DFT results

bixbyite In2O3 (Ia-3), Be on In's site, on the 24d site with 6 O neighbours at a mean 2.19 Å; r2SCAN; Be–O nearest-neighbour bond length for charge +3 1.59 Å; beryllium displacement from the lattice site in the +3 charge state 0.85 Å; Be–O nearest-neighbour bond length for charge +2 1.66 Å; beryllium displacement from the lattice site in the +2 charge state 0.66 Å; Be–O nearest-neighbour bond length for charge +1 1.65 Å; beryllium displacement from the lattice site in the +1 charge state 0.55 Å